DFT results

At the HSE06 on r2SCAN geometries level, an In atom (bonded to 6 O; 2.24 Å from the defect) at an O vacancy (charge +2; the missing O was bonded to 1 In and 2 Ga; nearest metals Ga at 1.7 Å, Ga at 1.9 Å, In at 2.2 Å, In at 3.2 Å and Ga at 3.5 Å) in amorphous In-Ga-O with In:Ga = 1:2 (remark: such values missed their lab check, which had only other elements; a learned potential made the glass) shows a ¹¹⁵In quadrupolar coupling constant C_Q of 140 MHz.

According to HSE06 on r2SCAN geometries, an In atom (bonded to 6 O; to 5 O without the defect; 3.71 Å from the defect) at interstitial H (charge -1; as a hydroxyl; nearest metals In at 2.5 Å, In at 2.6 Å, In at 2.6 Å, In at 2.7 Å and Zn at 3.4 Å) in amorphous In-Ga-Zn-O (In:Ga:Zn = 5:1:3) (remark: such values missed their lab check, which had only other elements; a learned potential made the glass; it may ionize in a larger cell; metals trap two of the electrons, and in HSE06 such forms are almost never as stable as charge +1; includes a lasting rearrangement of the glass) has a ¹¹⁵In quadrupolar coupling constant C_Q of -214 MHz.

According to HSE06 on r2SCAN geometries, an In atom (bonded to 6 O; 2.97 Å from the defect) at interstitial H (charge -1; as H on metal; nearest metals In at 1.8 Å, In at 2.0 Å, In at 3.0 Å, Ga at 3.0 Å and Zn at 3.2 Å) in amorphous In-Ga-Zn-O (In:Ga:Zn = 2:1:2) (remark: such values missed their lab check, which had only other elements; a learned potential made the glass; usually not the lowest form at this charge) has a ¹¹⁵In quadrupolar coupling constant C_Q of 214 MHz.

According to HSE06 on r2SCAN geometries, an In atom (bonded to 5 O; 3.77 Å from the defect) at an O vacancy holding one H (charge -1; as H on metal; the missing O was bonded to 3 In and 1 Ga; nearest metals Ga at 1.6 Å, In at 2.3 Å, In at 2.6 Å, In at 3.0 Å and In at 3.6 Å) in amorphous In-Ga oxide (In:Ga = 3:1) (remark: such values missed their lab check, which had only other elements; a learned potential made the glass; it may ionize in a larger cell; metals trap two of the electrons, and in HSE06 such forms are almost never as stable as charge +1) has a ¹¹⁵In quadrupolar coupling constant C_Q of 254 MHz.

At the LAK on r2SCAN geometries level, an In atom (bonded to 6 O; 3.82 Å from the defect) at interstitial H (charge -1; as H on metal; nearest metals Ga at 1.8 Å, In at 1.8 Å, Zn at 2.9 Å, In at 3.0 Å and In at 3.3 Å) in amorphous In-Ga-Zn-O (In:Ga:Zn = 3:1:2) (remark: such values missed their lab check, which had only other elements; a learned potential made the glass; usually not the lowest form at this charge) shows a ¹¹⁵In quadrupolar coupling constant C_Q of 179 MHz.

At the LAK on r2SCAN geometries level, an In atom (bonded to 6 O; to 5 O without the defect; 2.61 Å from the defect) at interstitial H (charge -1; as a hydroxyl; nearest metals In at 2.5 Å, In at 2.6 Å, In at 2.6 Å, In at 2.7 Å and In at 3.0 Å) in amorphous In-Zn-O with In:Zn = 5:1 (remark: such values missed their lab check, which had only other elements; a learned potential made the glass; it may ionize in a larger cell; metals trap two of the electrons, and in HSE06 such forms are almost never as stable as charge +1; includes a lasting rearrangement of the glass) shows a ¹¹⁵In quadrupolar coupling constant C_Q of 230 MHz.

According to LAK on r2SCAN geometries, an In atom (bonded to 5 O at 2.05 to 2.30 Å) in amorphous In-Ga-Zn-O (In:Ga:Zn = 4:1:1) (quenched, defect-free, sample ID 4) (remark: such values missed their lab check, which had only other elements; a learned potential made the glass; the sign means little, as η is near 1) has a ¹¹⁵In quadrupolar coupling constant C_Q of 272 MHz.

At the r²SCAN level, an In atom (bonded to 5 O; 3.38 Å from the defect) at interstitial H (charge -1; as H on metal; nearest metals In at 1.8 Å, In at 2.7 Å, In at 2.7 Å, In at 3.1 Å and In at 3.1 Å) in amorphous In-Ga-Zn oxide (In:Ga:Zn = 10:1:1) (remark: such values missed their lab check, which had only other elements; a learned potential made the glass; usually not the lowest form at this charge) shows a ¹¹⁵In quadrupolar coupling constant C_Q of 117 MHz and an electric-field-gradient (EFG) asymmetry η of 0.41.

According to r²SCAN, an In atom (bonded to 4 O; to 5 O without the defect; 3.71 Å from the defect) at an O vacancy (charge +2; the missing O was bonded to 4 Zn; nearest metals Zn at 2.0 Å, Zn at 2.1 Å, Zn at 2.2 Å, Zn at 2.8 Å and Zn at 3.3 Å) in amorphous In-Ga-Zn-O (In:Ga:Zn = 1:1:4) (remark: such values missed their lab check, which had only other elements; a learned potential made the glass; the sign means little, as η is near 1) has a ¹¹⁵In quadrupolar coupling constant C_Q of 225 MHz and an electric-field-gradient (EFG) asymmetry η of 0.94.

According to r²SCAN, an In atom (bonded to 5 O; 3.20 Å from the defect) at an O vacancy holding two H (charge +2; as one H on metal and a hydroxyl; the missing O was bonded to 4 In; nearest metals In at 2.0 Å, In at 2.1 Å, In at 2.4 Å, In at 2.6 Å and In at 3.5 Å) in amorphous In-Zn oxide (In:Zn = 1:1) (remark: such values missed their lab check, which had only other elements; a learned potential made the glass) has a ¹¹⁵In quadrupolar coupling constant C_Q of 93 MHz and an electric-field-gradient (EFG) asymmetry η of 0.43.

According to r²SCAN, an In atom (bonded to 5 O; 3.87 Å from the defect) at an O vacancy holding one H (charge -1; as H on metal; the missing O was bonded to 1 In, 1 Ga and 1 Zn; nearest metals Zn at 1.6 Å, Ga at 2.0 Å, In at 2.5 Å, Ga at 3.2 Å and Zn at 3.7 Å) in InGaZnO$_{4}$ in a low-density amorphous state at 4.75 g/cm³ (remark: such values missed their lab check, which had only other elements; a learned potential made the glass; metals trap two of the electrons, and in HSE06 such forms are almost never as stable as charge +1) has a ¹¹⁵In quadrupolar coupling constant C_Q of -203 MHz and an electric-field-gradient (EFG) asymmetry η of 0.84.

At the r2SCAN with semicore states level, an In atom (bonded to 5 O at 2.04 to 2.32 Å) in amorphous In-Ga-O with In:Ga = 1:1 (quenched, defect-free, sample ID 2) (remark: such values missed their lab check, which had only other elements; a learned potential made the glass; the sign means little, as η is near 1) shows a ¹¹⁵In quadrupolar coupling constant C_Q of -275 MHz.

According to LAK on r2SCAN geometries, an In atom (bonded to 6 O; 3.09 Å from the defect) at an O vacancy holding two H (charge +2; as one H on metal and a hydroxyl; the missing O was bonded to 3 In; nearest metals In at 1.8 Å, In at 2.5 Å, In at 2.7 Å, Zn at 3.3 Å and In at 3.5 Å) in amorphous In-Ga-Zn-O (In:Ga:Zn = 3:1:1) (remark: such values missed their lab check, which had only other elements; a learned potential made the glass) has a ¹¹⁵In quadrupolar coupling constant C_Q of 262 MHz.

According to LAK on r2SCAN geometries, an In atom (bonded to 6 O at 2.11 to 2.42 Å) in amorphous In-Ga-Zn-O (In:Ga:Zn = 4:2:3) (quenched, defect-free, sample ID 4) (remark: such values missed their lab check, which had only other elements; a learned potential made the glass) has a ¹¹⁵In quadrupolar coupling constant C_Q of 261 MHz.

At the r2SCAN with semicore states level, an In atom (bonded to 5 O at 2.03 to 2.29 Å) in amorphous In-Ga-Zn-O (In:Ga:Zn = 2:2:1) (quenched, defect-free, sample ID 5) (remark: such values missed their lab check, which had only other elements; a learned potential made the glass) shows a ¹¹⁵In quadrupolar coupling constant C_Q of -294 MHz.

At the HSE06 on r2SCAN geometries level, an In atom (bonded to 5 O; 3.60 Å from the defect) at interstitial H (charge +1; as a hydroxyl; nearest metals In at 2.6 Å, In at 2.8 Å, In at 2.9 Å, In at 3.2 Å and In at 3.3 Å) in amorphous In$_{2}$O$_{3}$ (remark: such values missed their lab check, which had only other elements; a learned potential made the glass) shows a ¹¹⁵In quadrupolar coupling constant C_Q of 293 MHz.